Calculated properties

formula; space group; method; ΔE_f [eV per atom]
SrBeSi; P63/mmc, no. 194; DFT-PBE; -0.27